the reaction C2H4* → CH2CH* + H* on Si-terminated Mo5Si3(110)
functional: RPBE//rev-vdW-DF2
remark: not checked against measurements
reaction energy (each species adsorbed separately): 0.43 eV

insertion SiCl4(g) + SiH2(g) → SiH2ClSiCl3(g)
functional: transition-state theory with Eckart tunneling on ωB97M-V//ωB97X-D3(BJ)
remark: this method missed its lab check on rates; overstated, as the saddle lies below the reactants; may be far slower at low pressure
log10 of the reaction probability per collision (100 °C, high-pressure limit): -3.9
log10 of the reaction probability per collision (200 °C, high-pressure limit): -3.9
log10 of the reaction probability per collision (300 °C, high-pressure limit): -3.9
log10 of the reaction probability per collision (400 °C, high-pressure limit): -3.9

In-Ga-Zn oxide (amorphous, 4:2:3 metal atomic ratio), O atom (bonded to 1 In, 1 Ga and 1 Zn; 3.17 Å from the defect) at interstitial H (charge +1; as a hydroxyl; nearest metals Zn at 2.5 Å, Zn at 2.7 Å, Zn at 2.8 Å, In at 2.9 Å and Ga at 3.6 Å)
functional: LAK on r2SCAN geometries
remark: such values missed their lab check; a learned potential made the glass
quadrupole coupling C_Q of ¹⁷O: 3.98 MHz

Si(100)-(2×1), with one OH and one H on each dimer, and every OH on the same side of the row, Mo atom (in ClMoO2; bonded to 2 O and Cl, and to O of the surface) of the adsorbed product of the step O-H* + MoO2Cl2 → O-MoO2Cl* + HCl, coverage 0.85 per nm²
functional: r2SCAN+rVV10
remark: the product may have lower forms
shortest bond length Mo-O: 1.68 Å
longest bond length Mo-O: 1.69 Å
bond length Mo-Cl: 2.29 Å
bond length Mo-O (to the surface): 1.86 Å
height above the adsorbate-free surface's top heavy atom: 0.9 Å

monoclinic HfO2 [P21/c], F on O's site next to a vacancy of Hf, charge -3, on the O site with 3 Hf at 2.04 to 2.14 Å, atom: O with 2 Hf at 1.92 to 1.98 Å, 2.2 Å from the defect
functional: PBEsol ΔSCF on r2SCAN geometries
remark: such values missed their lab check
core-level O 1s binding-energy shift (relative to the same site in the perfect crystal): -1.51 eV
core-level O 1s binding-energy shift (relative to the mean over O's sites in the perfect crystal): -1.75 eV

adsorbate-free Ir(111), C atom (bonded to 3 H and C; one of 2 alike) of intact adsorbed acetone, coverage = 0.98/nm2
functional: RPBE ΔSCF on r2SCAN+rVV10 geometries
core-level C 1s binding energy (from the Fermi level, calibrated to one measured line): 284.69 eV

O-deficient orthorhombic Pca2_1 HfO2 with uncompensated vacancies on 1.56% of the O sites, monodomain (111) film under +2% biaxial epitaxial strain, Hf32O63 cell, long axis along 1, polarization (relative to fluorite) along 3
functional: r²SCAN
remark: not checked against measurements
elastic constant C11: 295 GPa
elastic constant C22: 386 GPa
elastic constant C33: 380 GPa
elastic constant C23: 113 GPa
elastic constant C13: 72 GPa
elastic constant C12: 103 GPa

cubic yttrium sesquioxide [Ia-3], Al_Y defect, charge 0, on the Y site with 6 O at 2.25 to 2.33 Å, atom: O with 1 Al at 1.85 Å and 3 Y at 2.36 to 2.40 Å, 1.8 Å from the defect
functional: PBEsol ΔSCF on r2SCAN geometries
remark: such values missed their lab check
core-level O 1s binding-energy shift (relative to the perfect crystal): 0.31 eV